Calculations on the added Y atom (originally bonded to 6 F) carrying 1 CH3 (the surface has 1 F fewer) on YF3(010) with one added YF3 unit (1.66 nm² cell) with r²SCAN+rVV10 yield a net Bader charge on the Y atom of 2.28 e, a summed ligand Bader charge of -0.68 e, an Y atom outward displacement of 0.03 Å, a minimum Y-surface bond length of 2.11 Å and a number of remaining Y–surface bonds of 5.